r²SCAN+D3(BJ) gives CaAgBi in No. 216 a volume of 27.2 A^3/atom.
r²SCAN+D4 gives InGaAlAs3 in No. 9 a computed band-gap energy of 1.12 eV.
OFR2 gives InGa3AsSb3 in No. 160 an average DOS within approximately ±0.2 eV of the Fermi level of 0.050 states/eV per atom.
SCAN+rVV10 gives Rb2GeAs2 in No. 72 (remark: doubtful) an effective mass of electrons of 0.18 m_0.
rVV10 predicts that GeAs2S2Te2 in No. 160 (remark: without LO-TO splitting) has a highest Γ-point phonon frequency of 254 cm^-1.
PET-OMat-S (machine-learned potential) predicts that Ca4Au4AsP3 in Imm2 has an E_f of -0.88 eV atom⁻¹.
GGA-PBEsol predicts that Ag2AuTlTiSe4 in P-42m has an effective mass of electrons of 0.87 m_0.
HSE gives MgSc2Hf in No. 123 a computed band-gap energy of 0.00 eV.
HSE gives GaAl3P3As in No. 38 a unit cell dimension a of 3.908 Å, a unit-cell edge length b of 7.816 Å, a unit-cell parameter c of 11.05 Å, a calculated density of 3.136 g/cm³ and a nearest-neighbor distance averaged over all atoms of 2.381 Å.
HSE gives Sr3LaY3O9 in R3 a computed band-gap energy of 5.04 eV.
HSE predicts that NiAgCu3Al2 in No. 8 has an average DOS within approximately ±0.4 eV of the Fermi level of 0.231 states/eV per atom.
OFR2 gives MgZnS2 in No. 160 a volume of 20.8 A^3/atom.
GGA-PBEsol gives Sc2In3YN6 in C2/m a static dielectric constant ε0 of 46.4.
GGA-PBEsol gives TaVN in P-3m1 (on the lattice of TaNbN) an average DOS within approximately ±0.2 eV of the Fermi level of 0.557 states/eV per atom, a ħω_p (directional average) of 4.327 eV, a ħω_p,ab of 4.330 eV, a bare c-axis plasma frequency ωp,c of 4.320 eV, a ρ × λ (directional average) of 12.27 10⁻¹⁶ Ω m² and a ρλ perpendicular to the c-axis of 11.66 10⁻¹⁶ Ω m².
r²SCAN+SOC predicts that B5N2As3 in No. 160 has an E_f of 0.12 eV atom⁻¹.
MACE-MPA-0 (machine-learned potential) gives Ca3Zn in No. 187 a volume of 35.9 A^3/atom.
PET-MAD-S 1.6 (machine-learned potential) gives MgZnO2 in No. 156 a Tr(κL)/3 at 300 K of 44.36 W/m·K, a phonon thermal conductivity perpendicular to the c-axis at 300 K of 49.41 W/m·K, a lattice thermal conductivity in the c direction at 300 K of 34.26 W/m·K and a mean phonon thermal conductivity κph at 300 K, excluding phonon-isotope scattering of 48.65 W/m·K.
r²SCAN predicts that MnZrO3 in No. 148 (remark: without LO-TO splitting) has a highest Γ-point phonon frequency of 631 cm^-1.
GGA-PBEsol predicts that SrRh2B2N in No. 139 (under an applied pressure of 2.5 GPa) (remark: without LO-TO splitting) has a highest Γ-point phonon frequency of 1208 cm^-1.
PBEsol+SOC gives Mg2Sc2Co in I4/mmm a magnetization M of 0.14 μ_B/atom.
PET-MAD-S 1.6 (machine-learned potential) predicts that AlTlSb2 in No. 122 has a second-order elastic constant C44 of 29.65 GPa, a Poisson's ratio (Hill) of 0.290, a polycrystalline longitudinal sound velocity of 3.518 km/s, a transverse acoustic velocity vT in polycrystalline form of 1.914 km/s and a Debye temperature (elastic) of 197.8 K.
HSE gives CsCu in No. 221 a computed band-gap energy of 0.00 eV.
r²SCAN predicts that Ba8Sb3P in No. 38 (remark: doubtful) has an average DOS within approximately ±0.4 eV of the Fermi level of 0.497 states/eV per atom.
r²SCAN predicts that CoNiGeSi3 in R3m (+1.6% uniaxial strain along [0001]) has an average DOS within approximately ±0.2 eV of the Fermi level of 0.198 states/eV per atom, a total energy per atom referenced to zero strain of 2.306 meV atom⁻¹ and a σ_uniaxial (tensile > 0) of 3.535 GPa.
MACE-MPA-0 (machine-learned potential) predicts that Cs5RbAu2Br4 in C2 has a compression modulus of 9 GPa.
PET-OMAD-S+D3(BJ) (machine-learned potential) gives K4HCl2Br in P2/m (remark: without LO-TO splitting) a highest Γ-point phonon frequency of 485 cm^-1.
r²SCAN gives Y2ScInN4 in No. 123 (+3% isotropic strain within the (001) plane) a unit cell dimension a of 4.907 Å, a unit-cell parameter c of 4.663 Å, a calculated density of 5.820 g/cm³, a nearest-neighbor distance averaged over all atoms of 2.332 Å, a shortest In–neighbor distance in the first coordination shell of 2.332 Å and a maximum first-shell In–neighbour separation r_max of 2.454 Å.
WC gives PbGeSi in P-1 an average DOS within approximately ±0.4 eV of the Fermi level of 0.144 states/eV per atom.
vdW-DF2 gives chalcopyrite MgSiN2 in No. 122 (+2% isotropic strain within the (001) plane) a computed band-gap energy of 3.89 eV. Experiment gives unstrained MgSiN2 (Pna21) a band gap of 5.6 eV (X-ray emission and absorption).
BLYP+D3(BJ) predicts that CsNaZnS2 in No. 15 has an E_f of -1.47 eV atom⁻¹.
r²SCAN+D3(BJ) gives Sn3S4Se2 in C2/m (-4.5% uniaxial strain along [010]) a total energy per atom referenced to zero strain of 20.08 meV atom⁻¹ and a σ_uniaxial (tensile > 0) of -6.139 GPa.
GGA-PBEsol gives Ag3In2GaTe6 in No. 5 a transverse acoustic velocity vT in polycrystalline form of 1.545 km/s and a Debye temperature (elastic) of 163.2 K.